DFT results

Na4SrSi3O9 (R32, No. 155) was studied in r²SCAN, where its powder d equals 0.05 pm/V, its largest d with pump and harmonic polarised alike equals 0.07 pm/V and its Miller ratio equals 0.014 pm/V.
ordered Ge0.5Si0.5 (P-6m2, No. 187) was studied in r²SCAN, where its powder d equals 0.94 pm/V, its largest d with pump and harmonic polarised alike equals 1.36 pm/V and its Miller ratio equals 0.001 pm/V.
Within r²SCAN, CuMg2AlSe4 (I-42m, No. 121) is found to have a powder d of 0.93 pm/V, a largest d with pump and harmonic polarised alike of 1.27 pm/V and a Miller ratio of 0.011 pm/V.